Calculated properties

According to PBE, ZrHfSiGeO8 (I-4, #82) has an atomic volume of 10.4 Å3/atom. At the PBEsol level, ScCu2PS2 (I4/mmm) shows an atomic volume of 17.9 Å3/atom. According to rev-vdW-DF2, SnTaS3Se (Pm, #6) has an atomic volume of 23.1 Å3/atom. According to PET-OMat-S+D3(BJ) (machine-learned potential), Bi4SeS4Te (Cm) has an atomic volume of 27.4 Å3/atom.